Calculated properties

| crystal | space group | system | lab value | functional | remark | result |
|---|---|---|---|---|---|---|
| AlGa3N4 | Cm | - | Al0.25Ga0.75N (alloy, amorphous): optical gap 4.1 eV (film, from transmission cutoff near 300 nm, UV-visible transmission) | r2SCAN+D3(BJ) | - | theoretical largest energy gap near the Fermi level 2.888 eV; theoretical HOMO-LUMO energy gap ΔE_HL 2.888 eV |
| SiGe | I-4m2 | S at the Ge position (next to 2 Ge and 2 Si), -0.8% biaxial strain in the (001) plane, 1/15 doping | Si0.5Ge0.5 (alloy, amorphous): optical gap 1.45 eV (film, hydrogenated a-Si,Ge:H, about 50 at.% Ge, glow discharge, Tauc plot) | HSE06 hybrid DFT | - | theoretical largest energy gap near the Fermi level 0.790 eV; theoretical HOMO-LUMO energy gap ΔE_HL 0.000 eV |
| Mo4SSe7 | P3m1 | neutral Se vacancy (site 1 of 7), 36-atom cell | - | rev-vdW-DF2 | - | theoretical largest energy gap near the Fermi level 0.326 eV; theoretical HOMO-LUMO energy gap ΔE_HL 0.326 eV |
| Zr3HfO8 | P-42m | neutral Zr-site vacancy (site 1 of 2), supercell of 24 atoms | - | GGA-PBEsol | - | theoretical largest energy gap near the Fermi level 3.068 eV; theoretical HOMO-LUMO energy gap ΔE_HL 0.175 eV |
| Ge3Si3N8 | Imm2 | In substituting for Si (4-fold site), 1 in 6 | - | HSE06 hybrid DFT | doubtful: the moment doesn't fit the electron count, so bands are partly filled on this k-mesh | theoretical largest energy gap near the Fermi level 2.798 eV; theoretical HOMO-LUMO energy gap ΔE_HL 0.000 eV; total magnetic moment per cell 0.735 μ_B; maximum local spin moment 0.175 μ_B |
| Al3In2As5 | Cm | neutral In-site vacancy (site 2 of 2), supercell of 30 atoms | - | DFT-LDA | - | theoretical largest energy gap near the Fermi level 0.221 eV; theoretical HOMO-LUMO energy gap ΔE_HL 0.000 eV |
| GeSi5N8 | I-4 | neutral N-site vacancy (next to 1 Ge and 2 Si), supercell of 28 atoms | - | HSE06@PBE | - | theoretical largest energy gap near the Fermi level 1.702 eV; theoretical HOMO-LUMO energy gap ΔE_HL 1.015 eV; total magnetic moment per cell 1 μ_B; maximum local spin moment 0.165 μ_B |
| Sc3InN4 | R-3m | neutral Sc vacancy (site 2 of 2), 32-atom cell | - | RPBE | - | theoretical largest energy gap near the Fermi level 1.129 eV; theoretical HOMO-LUMO energy gap ΔE_HL 0.000 eV |
| Ga3P2As | Cm | Se substituting for As (site 2 of 2), 1 in 6 | - | r2SCAN+D4 | - | theoretical largest energy gap near the Fermi level 1.681 eV; theoretical HOMO-LUMO energy gap ΔE_HL 0.000 eV |
| zinc-blende GaP | F-43m | Mg substituting for Ga, 25% Mg | undoped GaP (F-43m): band gap 2.35 eV | HSE06 hybrid DFT | - | theoretical largest energy gap near the Fermi level 1.901 eV; theoretical HOMO-LUMO energy gap ΔE_HL 0.000 eV |
| NaSbO2 | C2/c | - | - | r2SCAN meta-GGA | - | theoretical largest energy gap near the Fermi level 1.716 eV; theoretical HOMO-LUMO energy gap ΔE_HL 1.716 eV |
| GaTe | - | neutral Ga-on-Te antisite in a sheet, supercell of 36 atoms | - | HSE06 hybrid DFT | - | theoretical largest energy gap near the Fermi level 0.963 eV; theoretical HOMO-LUMO energy gap ΔE_HL 0.162 eV; maximum local spin moment 0.157 μ_B |
| Sb4Se3Te3 | P-1 | neutral Se-site vacancy (3-fold site), supercell of 30 atoms | undoped Sb2Se1.5Te1.5 (alloy): optical gap 0.09 eV (optical properties) | PBE+D4 | - | theoretical largest energy gap near the Fermi level 0.237 eV; theoretical HOMO-LUMO energy gap ΔE_HL 0.237 eV |
| Mg3ZnO4 | R-3m | neutral Mg-on-Zn antisite, 32-atom cell | - | GGA-PBEsol | - | theoretical largest energy gap near the Fermi level 3.247 eV; theoretical HOMO-LUMO energy gap ΔE_HL 3.247 eV |
| CuAu-ordered AlGaN2 | P-4m2 | neutral Ga-site vacancy, supercell of 32 atoms | - | optB88-vdW | - | theoretical largest energy gap near the Fermi level 2.099 eV; theoretical HOMO-LUMO energy gap ΔE_HL 0.434 eV |
| C | Fd-3m | substitutional N dopant, 1/54 substitution | undoped C (diamond, Fd-3m): band gap 5.3 eV (300 K) | DFT-LDA | - | theoretical largest energy gap near the Fermi level 3.149 eV; theoretical HOMO-LUMO energy gap ΔE_HL 0.000 eV |
| GeSi3O8 | Immm | Fe substituting for Si (site 2 of 2), 1 in 9 | - | HSEsol | - | theoretical largest energy gap near the Fermi level 1.751 eV; theoretical HOMO-LUMO energy gap ΔE_HL 1.751 eV; total magnetic moment per cell 2 μ_B; maximum local spin moment 1.720 μ_B |
| SnGeO4 | P2/c | - | - | DFT-LDA | - | theoretical largest energy gap near the Fermi level 1.448 eV; theoretical HOMO-LUMO energy gap ΔE_HL 1.448 eV |
| baddeleyite-type TaNO | - | Mo at the Ta position, 1/8 substitution | undoped TaNO (P21/c): band gap 2.5 eV | GGA-PBE | - | theoretical largest energy gap near the Fermi level 1.206 eV; theoretical HOMO-LUMO energy gap ΔE_HL 0.000 eV |
| AlGa2As3 | Pm | Si at the As position (site 5 of 6), 1/12 substitution | - | GGA-PBE | - | theoretical largest energy gap near the Fermi level 0.543 eV; theoretical HOMO-LUMO energy gap ΔE_HL 0.000 eV |
| Si2N2O | Cmc2_1 | P at the O position, 1/6 substitution | - | GGA-PBEsol | - | theoretical largest energy gap near the Fermi level 3.225 eV; theoretical HOMO-LUMO energy gap ΔE_HL 0.918 eV |
| In3Sc4N7 | P-1 | - | - | GGA-PBEsol | - | theoretical largest energy gap near the Fermi level 1.254 eV; theoretical HOMO-LUMO energy gap ΔE_HL 1.254 eV |
| GaAlZnSe4 | I-4 | In at the Ga position, 1/5 substitution | - | GGA-PBEsol | - | theoretical largest energy gap near the Fermi level 1.796 eV; theoretical HOMO-LUMO energy gap ΔE_HL 1.796 eV |
| GaInSe2 | P-3m1 | Cd at the Ga position, -1.2% biaxial strain in the (0001) plane, 1/8 doping | - | PBEsol+D3(BJ) | doubtful: the moment doesn't fit the electron count, so bands are partly filled on this k-mesh | theoretical largest energy gap near the Fermi level 0.435 eV; theoretical HOMO-LUMO energy gap ΔE_HL 0.000 eV |